First-principles data

CdPbSeTe in R3m, S on the Te site, 1 out of 7
functional: revTPSS
remark: doubtful: it includes the strain energy of another functional's geometry
substitution energy: -0.15 eV

WPtCu in P4/nmm
functional: DFT-r2SCAN
atomic volume: 14.2 Å³ per atom